Simulation summary

r2SCAN meta-GGA gives Ge (Fd-3m) doped with 1.56 at.% substitutional Pb (6.8×10²⁰ cm⁻³) (neutral dopants in a periodic supercell, undoped r2SCAN lattice parameters, without SOC, CBM taken at L) (remark: not checked against measurements; other states lie between the host-like edges) a calculated minimum filled-to-empty band gap E<sub>gap</sub> of the doped material across the Brillouin-zone sampling points of 0.328 eV.